crystal	case	theory	remark	result
baddeleyite-type HfO2	complex of an Y dopant on a Hf site and the O vacancy, on the O site with 3 Hf neighbours at a mean 2.08 Å, net spin 1 μB at charge 0 and 0 μB at charge -1	DFT-r2SCAN	such values missed their lab check	relaxation energy (charge 0, from the geometry of charge -1) 0.89 eV; Huang Rhys factor (charge 0, from the geometry of charge -1) 25; effective phonon energy (charge 0, along the 0/-1 configuration coordinate) 27 meV; relaxation energy (charge -1, from the geometry of charge 0) 0.83 eV; Huang Rhys factor (charge -1, from the geometry of charge 0) 24; effective phonon energy (charge -1, along the 0/-1 configuration coordinate) 26 meV
α-quartz SiO2(0001) surface with 9.7 F atoms/nm²	etch step (*O)SiF3 + CH3F(g) → *OCH3 + SiF4(g) (CH3F breaking the last Si-O back bond; once the site has reacted with 1 HF), 1.44 nm² cell	r2SCAN+rVV10	other bonds change too; the saddle covers only a later part of the step	zero-point correction to the activation barrier (from the adsorbed state) -0.02 eV; zero-point correction to the transition-state energy (relative to the separated reactants) 0.01 eV